{"formula": "Σ9(114) grain boundary in Mo with O at interstitial site 2", "xc": "LDA (CP2K, unrelaxed, minimal basis)", "specific resistance [fΩ m²]": 0.567}
{"formula": "S-segregated Σ5(310) boundary in Cu (interstitial position 1)", "xc": "LDA (CP2K, unrelaxed, minimal basis)", "specific resistance [fΩ m²]": 0.7423}